| Compound | Space group | System | Functional | Remark | Result |
|---|---|---|---|---|---|
| Sc3Pd7 | C2/m | (100) surface, 7.0 Å film | HSE12s | doubtful | density of states within about 0.2 eV of the Fermi level 0.412 states/eV per atom |
| ZnCoRhTa | I-4m2, No. 119 | (100) slab, thickness t = 4.0 Å | HSE12+SOC | - | density of states within about 0.2 eV of the Fermi level 0.339 states/eV per atom |
| Ti4MoN4 | I4/m | (101) surface, 10.7 Å film | r2SCAN+SOC | - | density of states within about 0.2 eV of the Fermi level 0.525 states/eV per atom |
| Fe3Ta2La | P4/mmm, No. 123 | (110) slab, thickness t = 4.3 Å | r2SCAN+rVV10 | - | density of states within about 0.2 eV of the Fermi level 0.823 states/eV per atom; spin polarisation near the Fermi level -23.10 %; largest spin moment on one atom 2.375 μB |
| Bi2SnBa | Cmcm, No. 63 | - | GGA-PBEsol | doubtful | density of states within about 0.2 eV of the Fermi level 0.419 states/eV per atom |
| RhIr2 | I4/mmm, No. 139 | - | GGA-PBEsol | - | density of states within about 0.2 eV of the Fermi level 0.979 states/eV per atom; mean Fermi velocity 6.246 10⁵ m/s |
| ZrTiB4 | P6/mmm | (11-20) surface, 6.2 Å film | HSE | - | density of states within about 0.2 eV of the Fermi level 0.281 states/eV per atom |
| Ni2Mo | I4/mmm, No. 139 | - | r2SCAN+rVV10 | - | density of states within about 0.2 eV of the Fermi level 0.968 states/eV per atom; mean Fermi velocity 3.370 10⁵ m/s |
| Bi3Pd2Sr2 | C2/m, No. 12 | (100) slab, thickness t = 15.9 Å | GGA-PBEsol | - | density of states within about 0.2 eV of the Fermi level 0.387 states/eV per atom |
| tetragonal Ni3Ta | - | (100) slab, thickness t = 5.4 Å | GGA-PBEsol | - | density of states within about 0.2 eV of the Fermi level 1.110 states/eV per atom |
| CuAl2-type Ta2Ni | I4/mcm | (100) surface, 9.2 Å film | r²SCAN | - | density of states within about 0.2 eV of the Fermi level 1.002 states/eV per atom |
| Au2Cu3Al2 | - | (001) film, about 13 Å thick (on the ordered crystal's own axes), with In for the outermost Al | BLYP | - | density of states within about 0.2 eV of the Fermi level 0.312 states/eV per atom |
| Ag5SnSe6 | C2/m | (010) surface, 17.3 Å film | HSE | - | density of states within about 0.2 eV of the Fermi level 0.426 states/eV per atom |
| SnZrS2Te2 | Pm, No. 6 | sheet, 2 layers thick | r2SCAN+D3(BJ) | - | density of states within about 0.2 eV of the Fermi level 0.253 states/eV per atom |
| Au5Al | - | (10-10) film, about 13 Å thick ({11-20} on the underlying hexagonal axes), with Hg for the outermost Au | TM | - | density of states within about 0.2 eV of the Fermi level 0.324 states/eV per atom |
| PtTaSe3Te | Cm, No. 8 | sheet, 1 ML | rev-vdW-DF2 | - | density of states within about 0.2 eV of the Fermi level 0.616 states/eV per atom |
| HgSbAs | P3m1, No. 156 | (11-20) slab, thickness t = 21.8 Å | HSE | - | density of states within about 0.2 eV of the Fermi level 0.166 states/eV per atom |
| Mo2W3 | R-3m, No. 166 | - | GGA-PBEsol | - | density of states within about 0.2 eV of the Fermi level 0.492 states/eV per atom |
| YTe2 | P4/nmm, No. 129 | (100) slab, thickness t = 19.7 Å | r2SCAN+SOC | doubtful | density of states within about 0.2 eV of the Fermi level 0.245 states/eV per atom |
| Pd4InSb3 | Imm2, No. 44 | (100) slab, thickness t = 8.1 Å | GGA-PBEsol | - | density of states within about 0.2 eV of the Fermi level 0.561 states/eV per atom |
| W3GeSi5 | I4mm, No. 107 | (110) slab, thickness t = 4.6 Å | HSE | - | density of states within about 0.2 eV of the Fermi level 0.551 states/eV per atom |
| NiNbAs | - | (100) film, t ≈ 9 Å, outermost As atoms replaced with P | HSE | - | density of states within about 0.2 eV of the Fermi level 0.358 states/eV per atom |
| Zn2CaBaGe2 | P-3m1, No. 164 | - | r²SCAN | - | density of states within about 0.2 eV of the Fermi level 0.145 states/eV per atom |
| PtSe4 | P2_1/c, No. 14 | sheet, 1 ML | r2SCAN+D3(BJ) | - | density of states within about 0.2 eV of the Fermi level 0.332 states/eV per atom |